one adsorbed Na atom on an Ta(110) substrate; r2SCAN+rVV10; shortest distance to an Ta atom at the most stable adsorption site 3.33 Å; h_ad at the global-minimum site (zero at the clean surface's outermost atom) 2.89 Å; QTAIM (Bader) charge at the minimum-energy site 0.81 e; abs(m_s) of the adatom from Hirshfeld partitioning, lowest-energy adsorption site 0.00 μ_B